We ran DFT (PBEsol) on SrIrIn2 in No. 63 and found that its atomic volume is 24 Å^3/atom. When MnGaNO in Pca21 (on the lattice of ZnGaNO) is calculated with AK13, the net spin moment is 1.2 μB per atom. When MnIn2SnO6 in No. 146 (under biaxial strain of +1.5% in the (10-10) plane) is calculated with r2SCAN-L, the net spin moment is 0.5 μB per atom. We ran DFT (PBEsol) on Tl3SO3F3 in No. 146 and found that its absorption edge at α = 10 μm⁻¹ is 1.969 eV, its optical reflectivity at a wavelength of 589 nm is 16.26 %, its n at 589 nm is 2.086, its k at 589 nm is 0.664, its n at 193 nm is 1.968 and its k at 193 nm is 0.941. We ran r2SCAN+D3(BJ) on C7H5BrSe2 in No. 4 and found that its harmonic mean of the directional hole effective masses is 1.867 m_e. We ran HSE06 hybrid DFT on Ag3AlS4 in No. 25 and found that its DOS near EF (about ±0.4 eV) is 0.484 states/eV per atom. When MgNa2SiSe4 in No. 121 is calculated with HSE06 hybrid DFT, the theoretical energy band gap is 2.5 eV. We ran optPBE-vdW on Ba2AuCuAs2 in P-6m2 (at 6 GPa) and found that its atomic volume is 25 Å^3/atom. When HfWTi2Si4 in No. 25 is calculated with DFT (PBEsol), the DOS near EF (about ±0.2 eV) is 0.473 states/eV per atom, the Voigt–Reuss–Hill shear modulus is 73.66 GPa, the polycrystalline Young's modulus (Hill) is 191.6 GPa, the Hill-averaged Poisson ratio is 0.300, the aggregate compressional wave velocity VP is 5.755 km s⁻¹ and the isotropic aggregate VS is 3.074 km s⁻¹. When KRuO3 in R-3 (+1.5% biaxial strain in the (0001) plane) is calculated with r2SCAN meta-GGA, the cell parameter a is 5.454 Å, the length of lattice vector c is 17.08 Å, the density is 4.262 g/cm^3, the mean NN distance is 2.102 Å, the shortest Ru nearest-neighbour distance is 1.959 Å and the first-shell Ru bond distance (max.) is 1.959 Å. We ran HSE06 hybrid DFT on Cs4RbKP2 in No. 187 and found that its atomic volume is 43 Å^3/atom. When NbSi2O6 in No. 162 is calculated with MACE-MPA-0 (machine-learned potential), the Voigt–Reuss–Hill shear modulus is 120.8 GPa, the polycrystalline Young's modulus (Hill) is 311.4 GPa, the C11 is 462.4 GPa, the C12 is 198.2 GPa, the C13 is 156.8 GPa and the C33 is 318.2 GPa. When Na3ScF6 in No. 225 is calculated with r2SCAN meta-GGA, the 50th-percentile optical transition energy is 11.97 eV. When antifluorite Mg2Ge in Fm-3m is calculated with DFT-LDA (remark: without LO-TO splitting), the highest optical phonon frequency at Γ is 258 cm⁻¹. When Ni2AuCuSn4 in No. 164 is calculated with DFT (PBEsol), the C33 is 177.7 GPa, the C44 is 64.25 GPa, the Hill-averaged Poisson ratio is 0.331, the aggregate compressional wave velocity VP is 4.181 km s⁻¹, the isotropic aggregate VS is 2.101 km s⁻¹ and the Debye characteristic temperature from elastic data is 266.1 K. When Ba2ScFeO6 in P4/mmm (spins 120° spiral) is calculated with DFT (PBEsol) (remark: doubtful), the energy relative to the FM-initialized state is 85.47 meV per Fe atom. We ran r2SCAN meta-GGA on Ta3Ni in No. 223 and found that its compression modulus is 214 GPa. We ran MACE-MPA-0 (machine-learned potential) on In5GaSb6 in No. 21 (under biaxial strain of +2% in the (010) plane) and found that its strain energy is 4.025 meV atom⁻¹ and its mean in-plane stress σ∥ (positive = tensile) is 0.910 GPa. When FeCoAl2 in No. 123 (P4/mmm-type order, 33% pairs of dissimilar atoms) is calculated with r2SCAN+rVV10 (remark: doubtful), the atomic volume is 12 Å^3/atom. When tetragonal scheelite BiVO4 in I41/a (-0.8% biaxial strain in the (001) plane) is calculated with r2SCAN meta-GGA, the harmonic mean of the directional hole effective masses is 1.201 m_e, the strain energy is 1.196 meV atom⁻¹ and the mean in-plane stress σ∥ (positive = tensile) is -1.900 GPa. We ran DFT (PBEsol) on NbCo3 in I4/mmm (at 4.5 GPa) and found that its cell parameter a is 3.575 Å, its length of lattice vector c is 7.191 Å, its density is 9.748 g/cm^3, its mean NN distance is 2.528 Å, its shortest Nb nearest-neighbour distance is 2.528 Å and its first-shell Nb bond distance (max.) is 2.535 Å. We ran PET-OMat-S (machine-learned potential) on ScPtCuGa in No. 216 and found that its atomic volume is 16 Å^3/atom. When Cu4Co8Sn3Si in R-3m is calculated with DFT (PBEsol), the heat of formation is 0.0 eV atom⁻¹. When Mo2VTe4 in P-1 is calculated with r2SCAN meta-GGA (remark: doubtful), the atomic volume is 24 Å^3/atom. We ran MEAM (force field) on L10 NiFe (+2.25% [110] uniaxial strain, lateral dimensions fixed) and found that its lowest zone-center optical phonon frequency (negative if imaginary) is 147.2 cm⁻¹. When LiHSe in Cc is calculated with WC, the absorption edge at α = 10 μm⁻¹ is 4.332 eV, the optical reflectivity at a wavelength of 589 nm is 13.14 %, the n at 589 nm is 2.138, the k at 589 nm is 0.000, the n at 193 nm is 2.474 and the k at 193 nm is 1.772. When ordered GaP0.2As0.8 in No. 44 (under biaxial strain of +3% in the (001) plane) is calculated with r2SCAN meta-GGA, the strain energy is 14.91 meV atom⁻¹ and the mean in-plane stress σ∥ (positive = tensile) is 3.477 GPa. We ran DFT-LDA on Zn3PdGa2Al3 in No. 189 (remark: doubtful: it includes the strain energy of another functional's geometry) and found that its heat of formation is -0.2 eV atom⁻¹. We ran SevenNet-l3i5 (machine-learned potential) on Ta5WRu6 in No. 71 and found that its atomic volume is 16 Å^3/atom. We ran r2SCAN meta-GGA on Zr4NiSi4 in No. 12 and found that its DOS near EF (about ±0.2 eV) is 0.531 states/eV per atom. When Y2CuAgO4 in No. 187 is calculated with DFT-LDA, the atomic volume is 15 Å^3/atom. We ran DFT (PBEsol) on Sr2Ir4InGe3 in No. 115 and found that its heat of formation is -0.5 eV atom⁻¹.